MgS2 [P6_3/mmc, no. 194]
functional: revPBE+D4
relative energy vs. the R-3m polymorph: 2.43 meV atom⁻¹